InSrN(100) slab (P4/nmm, No. 129), 9.6 Å slab / r2SCAN+D3(BJ)-ATM (remark: doubtful) / density of states within about 0.2 eV of the Fermi energy 0.250 states/eV per atom
VTi3C3N (R3m), neutral C-on-N antisite, 32-atom cell / SOGGA / density of states within about 0.4 eV of the Fermi energy 0.311 states/eV per atom